LDA gives ordered Cs₁.₅Rb₀.₅IrClBr₅ (Pmm2) a computed energy band gap of 0.00 eV.
PBEsol predicts that O₂Si (R32) has a computed energy band gap of 5.65 eV. As measured, O2Si (quartz, P3121) has a band gap of 9.0 eV (approximate).
HISS predicts that Hf6CN2 (P-31m) has a computed energy band gap of 0.00 eV.
HSE06 predicts that ordered Zr₂CTe₀.₅Se₀.₅(112̄0) (P6̄m2) (film 6.9 angstroms in thickness) has a computed energy band gap of 0.00 eV.